First-principles data

Within r2SCAN, SnIrBaF in P4/nmm, #129 is found to have a density ρ of 8.41 g/cm³, a formation energy with respect to competing phases of 31 meV atom⁻¹, an atomization energy per atom of 5.17 eV/atom and an electronic density of states at the Fermi level N(E_F) of 0.13 per eV per atom. cryolite-type YNa3F6 in P21/c, #14 was studied in r2SCAN, where its density ρ equals 3.22 g/cm³, its formation energy with respect to competing phases equals 63 meV atom⁻¹ and its atomization energy per atom equals 4.79 eV/atom. Within r2SCAN, Mn2Ca2Si2C in C2/m, #12 is found to have a density ρ of 3.57 g/cm³, a formation energy with respect to competing phases of 69 meV atom⁻¹, an atomization energy per atom of 4.32 eV/atom and an electronic density of states at the Fermi level N(E_F) of 0.19 per eV per atom. Sn2SrP2 in P-3m1, #164 was studied in r2SCAN, where its density ρ equals 4.59 g/cm³ and its atomization energy per atom equals 3.59 eV/atom. Within r2SCAN, BeCoFeV in P4/nmm, #129 is found to have a density ρ of 7.21 g/cm³, a formation energy with respect to competing phases of 35 meV atom⁻¹, an atomization energy per atom of 4.66 eV/atom and an electronic density of states at the Fermi level N(E_F) of 0.09 per eV per atom. NbNiBa2O6 in R-3m, #166 was studied in PBE+U, where its density ρ equals 6.06 g/cm³. Within r2SCAN+rVV10, TeBr2 in P21/c, #14 is found to have a density ρ of 4.90 g/cm³, a formation energy with respect to competing phases of 93 meV atom⁻¹ and an atomization energy per atom of 2.07 eV/atom. Measurements on TeBr2 (phase not stated) find a density of 5.24 g/cm³. Within r2SCAN, Cs2ZrF6 in P-3m1 is found to have a density ρ of 4.42 g/cm³, a formation energy with respect to competing phases of -37 meV atom⁻¹ and an atomization energy per atom of 5.05 eV/atom. KNi2P2 in Cmcm was studied in r2SCAN+rVV10, where its density ρ equals 3.92 g/cm³, its atomization energy per atom equals 4.15 eV/atom and its electronic density of states at the Fermi level N(E_F) equals 0.274 per eV per atom. YAl2Ge2 in P-3m1 was studied in r2SCAN, where its density ρ equals 4.63 g/cm³, its formation energy with respect to competing phases equals -22 meV atom⁻¹, its atomization energy per atom equals 4.30 eV/atom and its electronic density of states at the Fermi level N(E_F) equals 0.29 per eV per atom. Within r2SCAN, UAlB4 in Cmmm is found to have a density ρ of 8.37 g/cm³, a formation energy with respect to competing phases of 24 meV atom⁻¹, an atomization energy per atom of 6.08 eV/atom and an electronic density of states at the Fermi level N(E_F) of 0.35 per eV per atom. rock-salt BiHo was studied in PBE, where its density ρ equals 9.92 g/cm³, its formation energy with respect to competing phases equals -206 meV atom⁻¹ and its electronic density of states at the Fermi level N(E_F) equals 0.148 per eV per atom.